First-principles data

## zero-bias junction of FE HfO<sub>2</sub>(001) (Pca2_1) with Ti-terminated TiN(111) on both sides, 8 cation planes thick, rock-salt TiN strained to fit the film, abrupt single-domain model, polarization counted from cubic fluorite, with 1/2 O removed and 1/2 F added for each outermost cation at its top interface, polarized away from the top interface
r2SCAN+rVV10 results
remark: the same calculation in HSE06 missed its lab check
Schottky barrier for electrons Φ<sub>Bn</sub> (P away from the contact): 1.34 eV
electron Schottky barrier height with polarization pointing toward the interface: 1.29 eV
hole barrier Φ<sub>h</sub> at the interface with negative bound polarization charge: 3.64 eV
hole injection barrier at the electrode to which the polarization points: 3.69 eV

## a shorted capacitor of polar (Pca21) HfO2 (001) between N-ended HfN(111) electrodes, 8 cation planes thick, rock-salt HfN strained to fit the film, abrupt single-domain model, polarization counted from cubic fluorite
PBEsol with a finer k-mesh on r2SCAN+rVV10 geometries results
remark: the same calculation in HSE06 missed its lab check; the electrode is strained by up to 5.8%; an electrode reconstructed
Schottky barrier for electrons Φ<sub>Bn</sub> (P away from the contact): 2.10 eV
electron Schottky barrier height with polarization pointing toward the interface: 2.39 eV
hole barrier Φ<sub>h</sub> at the interface with negative bound polarization charge: 2.35 eV
hole injection barrier at the electrode to which the polarization points: 2.06 eV